First-principles data

DFT-r2SCAN gives β-CsBiS2 a volume of 34.7 Å³/atom. DFT-r2SCAN predicts that NaSr7Ge8O24(100) (space group Pm-3m) has a surface energy of 1.19 J/m2. DFT-r2SCAN gives TiTaFeCoAs2(11-1) (space group P2_1/m) a work function of 4.24 eV. DFT-r2SCAN gives Sc2Ru3Ga(131) (space group Cmmm) a surface energy of 1.99 J/m2. r²SCAN+U predicts that Ca3NiMnO6 (space group R-3c) has a volume of 11.5 Å³/atom. r²SCAN+U ΔSCF, scaled to measurement predicts that Li3Ca2PN4 (space group P21/m) (remark: in a strongly distorted host) has an estimated energy of Ce³⁺'s lowest 4f-5d absorption of 1.69 eV. HSEsol gives Mg7Be15In2Te24 (space group P1) a formation energy of -0.57 eV/atom. DFT-r2SCAN predicts that Os3S8 (space group R-3) has a volume of 16.7 Å³/atom. DFT-r2SCAN gives KNb12C8Se8 (space group P63/mmc) a density of 6.05 g/cm³, an energy above competing phases of 46 meV/atom, a cohesive energy of 6.32 eV/atom and a states at Fermi level of 0.37 per eV per atom. DFT-PBEsol predicts that Sc4Mo12N21 (space group Cm) has a formation energy of -0.97 eV/atom. DFT-r2SCAN gives OsSiTe(21-1) (space group P2_1/c) a surface energy of 1.19 J/m2. DFT-r2SCAN predicts that the (001) surface of Y3Cu4Si4 (space group Pmmn) has a work function of 2.87 eV. DFT-r2SCAN predicts that RaMg2As2 (space group P-3m1) has a bulk modulus of 47 GPa. DFT-r2SCAN gives MgPdAl (space group Pnma) a volume of 16.6 Å³/atom. DFT-r2SCAN gives Ba2CoSi (space group R3m) a volume of 35.9 Å³/atom. DFT-r2SCAN gives CuAl(211) (space group Pm-3m) a surface energy of 0.98 J/m2.